{"compound": "clean molybdenum (110) surface", "system": "ordered monolayer of the phosphonic acid C18H39O3P (R-PO(OH)2 → RPO3* + H2, R = octadecyl), coverage 3.58 molecules nm⁻², 1 per surface cell", "method": "BEEF-vdW on rev-vdW-DF2 geometries", "remark": "this kind of calculation missed its lab check; such changes were mostly too negative", "change in work function on coating [eV]": -1.66}
{"compound": "clean copper (111) surface", "system": "ordered monolayer of the phosphonic acid C4H11O3P (R-PO(OH)2 → RPO3* + H2, R = butyl), coverage 4.55 molecules nm⁻², 1 per surface cell", "method": "BEEF-vdW on rev-vdW-DF2 geometries", "remark": "this kind of calculation missed its lab check; such changes were mostly too negative", "change in work function on coating [eV]": -0.94}